Crystal & Space group & System & Theory & Remark & Gallium-69 contact hyperfine constant [MHz] & ⁶⁹Ga anisotropic hyperfine parameter b (A∥ = a + 2b) [MHz] \\
\hline
beta-Ga2O3 & C2/m & Te on O's site, charge +1, spin 1/2, on the O site with 3 Ga at a mean 1.91 Å, about Cs symmetry, nucleus: Ga with 5 O at 1.90 to 2.14 Å and 1 Te at 2.53 Å, 2.53 Å from the atom with the most spin, mean of 2 alike & PBEsol on HSE06 geometries & this charge is never the stable one; the isotropic part lacks core polarization & 36.4 & 4.28 \\
GaN & - & Mg$_{\mathrm{Ga}}$–B$_{\mathrm{Ga}}$ pair, charge 0, spin 1/2, about C1 symmetry, nucleus: Ga with 4 N at 1.92 to 1.94 Å, 1.94 Å from the atom with the most spin & DD-PBE0 on HSE06 geometries & the isotropic part lacks core polarization & -91.9 & 3.22 \\